Computed values

## W2CrReO12 (I4/mmm)
GGA-PBE results
transverse speed of sound in a polycrystal: 4.421 km/s
elastic Debye temperature: 618.5 K

## ordered Sn0.25Si0.25Ge0.5S2 (C2)
PET-OMat-S (machine-learned potential) results
transverse speed of sound in a polycrystal: 2.131 km/s
elastic Debye temperature: 237.2 K

## B4SbAs3 (P-43m)
PET-OMAD-S (machine-learned potential) results
transverse speed of sound in a polycrystal: 4.147 km/s
elastic Debye temperature: 556.8 K

## ordered Mg0.25Zn0.75Sn0.5Ge0.5N2 (P1)
PET-OMat-S (machine-learned potential) results
transverse speed of sound in a polycrystal: 3.598 km/s
elastic Debye temperature: 507.9 K